Within r2SCAN+rVV10, Zr(MeCp)2Me(OMe) adsorbed on α-cristobalite SiO2(101) with 4.9 single silanols per nm² (coverage 0.61 × 10¹⁴ cm⁻², molecular state) is found to have a min. d(H···O), H-bond with surface O-H as the donor of 1.56 Å, a largest change in zirconium-oxygen bond length on adsorption of 0.080 Å, a largest change in zirconium-carbon bond length on adsorption of -0.045 Å and a largest change in carbon-oxygen bond length on adsorption of 0.027 Å.
The recoil ejection of SiF from the surface of Si(111) with singly terminated top-layer atoms (2.6 per nm² carrying F instead of H, any others keeping H) (outward momentum normal to the surface imparted to the entire SiF moiety, attached via 3 Si–Si bonds with its Si lying 1.62 Å beneath the topmost atom, 1.15 nm² simulation cell, 0 K) was studied in r2SCAN, where its mean length of its Si-Si bonds to the surface (before the kick) equals 2.35 Å, its Si-F bond length within the group (before the kick) equals 1.62 Å and its group Bader charge q_Bader before recoil equals -0.18 e.